DFT results

r2SCAN on r2SCAN+rVV10 geometries run on OH-terminated m-HfO2(-111) (terminal OH: 2.3 nm⁻², bridging OH: 2.3 nm⁻²), adsorbed product of the step O-Hf(OMe)3* + H2O → O-Hf(OH)(OMe)2* + MeOH (earlier: Hf(OMe)4 monomer binds at O-H and loses OMe as MeOH), coverage 0.76 per nm² (remark: the product may have lower forms) finished: adsorbate-induced VL shift vs. the surface before adsorption = -0.72 eV
r2SCAN on r2SCAN+rVV10 geometries run on silanol-terminated SiO2 (α-cristobalite, (101) face) with 4.9 single ≡Si–OH sites per nm², adsorbed product of the step O-MoCl4* + AlHMe2 → O-MoHCl3* + AlMe2Cl (earlier: MoCl5 binds at O-H and loses Cl as HCl), coverage 0.61 per nm² (remark: the product may have lower forms) finished: adsorbate-induced VL shift vs. the surface before adsorption = 0.09 eV
r2SCAN on r2SCAN+rVV10 geometries run on a-Si3N4 surface at coverages of 4.3 nm⁻² for NH2 and 4.3 nm⁻² for NH, reacted B2H6 (rearranged), coverage 0.86 per nm² (remark: one small patch, and a learned potential made the glass; the surface is metastable, as it has a lower form; other products may be lower) finished: adsorbate-induced VL shift vs. the surface before adsorption = 1.10 eV
r2SCAN on r2SCAN+rVV10 geometries run on Si(100)-(2×1):F with F–Si–Si–F dimers, reacted N2O (split into N2 (with no bond to the surface) and O (on Si)), coverage 0.85 per nm² (remark: other products may be lower) finished: adsorbate-induced VL shift vs. the surface before adsorption = -0.10 eV
r2SCAN on r2SCAN+rVV10 geometries run on hydroxylated α-Al2O3 (0001) facet with bridge-bonded OH at a surface concentration of 15.3/nm², adsorbed product of the step OH* + EtSH → SEt* + H2O, coverage 0.73 per nm² (remark: the product may have lower forms) finished: adsorbate-induced VL shift vs. the surface before adsorption = 0.49 eV